First-principles data

* cubic Ge [Fd-3m], substitutional B on the Ge site at the 90° Shockley partial dislocation, Burgers vector 1/6⟨112⟩, line along ⟨110⟩, glide plane (111), core structure: glide set, with the single-period reconstruction, one defect per 16.1 Å of line: r²SCAN nearest-neighbor distance of B at the dislocation core, charge state -1 2.09 Å, q_Löwdin(B) at the dislocation core, defect charge q = -1 -0.62 e, core-centre distance of the minimum-energy site, charge -1 4.0 Å, excess Voronoi volume of its most stable site in the clean dislocation core, for charge state -1 -6.1 %